Crystal & Symmetry & System & measured & Method & Calculated energy band gap [eV] \\
\hline
C8H8N2O2 & C2/c & at 4.5 GPa & - & OFR2 & 2.2 \\
tetragonal IrCuHgGa & I-4m2 & - & - & v2-sregTM & 0.0 \\
triclinic HgGaBr4 & P-1 & +4.5% biaxial strain in the (001) plane, other dimensions held & - & PBEsol+D3(BJ) & 2.4 \\
tetragonal lutetium phosphate & I4_1/a & - & LuPO4 (I41/amd): band gap = 8.27 eV (approximate value) & PBEsol & 5.8 \\